At the DFT-HSE06 level, the (010) surface of K2TlBr3 (Immm) (9.8 Å film) shows a calculated band gap of 4.66 eV.